Calculations on N on O's site next to a vacancy of Al in theta-Al2O3 in C2/m (charge -3, spin 1/2, on the Al site with 4 O at a mean 1.77 Å and the O site with 3 Al at a mean 1.83 Å, about Cs symmetry, nucleus: Al with 4 O at 1.76 to 1.83 Å, 2.47 Å from the atom with the most spin, mean of 2 alike) with HSE06 hybrid DFT yield a ²⁷Al quadrupolar coupling constant of -9.54 MHz, an EFG asymmetry parameter η of 0.69, a Voronoi spin population of the atom of -0.004 electrons, a site-projected net spin of s character (PAW sphere) of -0.001 electrons, a spin-up minus spin-down p occupation in the atom's PAW sphere of -0.001 electrons and a d-orbital spin population in the atom's PAW sphere of -0.001 electrons.